Computed values

Compound, Symmetry, Case, Theory, Remark, Surface energy γ [J/m2]
Na2CdSiSe4, "I-42m, #121", "(001) surface plane, thickness t = 9.9 Å", DFT-r2SCAN, -, 0.8
CsCNSe, "Pnma, #62", "(100) surface plane, thickness t = 4.0 Å", DFT-HSE06, -, 0.1
MgCu2SiSe4, "I-42m, #121", "(100) surface plane, thickness t = 11.3 Å", GAM, doubtful: it includes the strain energy of another functional's geometry, 0.6
LaCoSi3, "I4mm, #107", "(100) surface plane, thickness t = 6.2 Å", DFT-PBEsol, -, 1.4
MnFe3Co2, Cmmm, "(100) surface, 7.9 Å film", MEAM (force field), -, 2.2
Ta3TiVC5, "I4mm, #107", "(110) surface plane, thickness t = 6.6 Å", DFT-HSE06, doubtful: it includes the strain energy of another functional's geometry, 1.6
YCu2Ga2, P4/nmm, "(100) surface, 8.1 Å film", DFT (LDA), -, 1.6
BaMgAg2In, "I-4m2, #119", "(100) surface plane, thickness t = 6.8 Å", PET-MAD-S 1.6 (machine-learned potential), -, 0.7
PdSn, "P6_3/mmc, #194", "(11-20) surface plane, thickness t = 4.1 Å", DFT-PBEsol, -, 1.1
RuCoCu2Al5, "Imm2, #44", "(010) surface plane, thickness t = 12.3 Å", MS-PBEl, doubtful: it includes the strain energy of another functional's geometry, 1.3
BaLa2Se3, P-3m1, "(10-10) surface, 15.0 Å film", DFT-PBEsol, -, 1.2
Ti2Pt3Zn2, R-3m, "(0001) surface, 19.9 Å film", DFT-PBEsol, -, 1.0
Pt2PdGe4, "R-3m, #166", "(11-20) surface plane, thickness t = 9.9 Å", MS-PBEl, doubtful: it includes the strain energy of another functional's geometry, 1.0
Y2HfN3, "I4/mmm, #139", "(110) surface plane, thickness t = 9.5 Å", DFT-PBEsol, -, 1.2
Mn2Fe2Co3, Imm2, "(100) surface, 6.1 Å film", MEAM (force field), -, 2.0
Sc5SnBi4, I4/m, "(110) surface, 6.6 Å film", BEEF-vdW, doubtful: it includes the strain energy of another functional's geometry, 0.7